First-principles data

| formula | symmetry | method | remark | softest optical mode frequency at q = 0 (negative if unstable) [cm-1] |
|---|---|---|---|---|
| InCo<sub>2</sub>Ti<sub>2</sub> | P4/mbm | SevenNet-0 (machine-learned potential) | - | 74.52 |
| Na<sub>2</sub>RbSbO<sub>4</sub> | I-42m | PBEsol | - | 92.19 |
| RhCr<sub>8</sub> | I4/mmm | PBEsol | - | 133.8 |
| In<sub>4</sub>P<sub>2</sub>AsSb | P3m1 | PBEsol | - | 29.32 |
| ZrSn2S2Se4 | Cm | rVV10 | - | 35.62 |
| Na<sub>5</sub>H<sub>4</sub>F | C2/m | PBEsol | - | 119.1 |
| CrTiCN | P4mm | r²SCAN | doubtful | 153.5 |
| SnAgCsCl<sub>6</sub> | P312 | PBEsol | - | 21.13 |
| AgAu<sub>4</sub>Mn | P4/mmm | PBEsol | not the ground state | 60.45 |
| Au<sub>4</sub>MgCa<sub>2</sub>Sr | R-3m | PBEsol | - | 30.60 |
| RhRuMgSi | F-43m | PBEsol | - | 207.0 |
| Rh<sub>2</sub>TiSi | I4/mmm | PBEsol | - | 97.62 |